Simulation summary

We ran HISS on Ag₂SiSe₃(100) (Cmc2₁, #36) (d_slab = 12.0 Å) and found that its electron affinity (EA) is 3.8 eV.

We ran PET-OMat-S (machine-learned potential) on MoW₇N₈ (Imm2, #44) and found that its ΔH_f is -0.3 eV atom⁻¹.